Computed values

Calculations on KNaLaNbO5 in P4/nmm with HSE06 yield a calculated band gap E_g of 5.07 eV.
With r2SCAN, we obtain for Hf5Cu3 in P4/mmm a calculated band gap E_g of 0.00 eV.
Calculations on MgZnS2 in P-4m2 with DD-RSH-CAM with spin-orbit coupling yield a calculated band gap E_g of 4.68 eV.
Calculations on GeAs4Se7 in P-3m1 with an optimally tuned hybrid with spin-orbit coupling yield a calculated band gap E_g of 0.44 eV.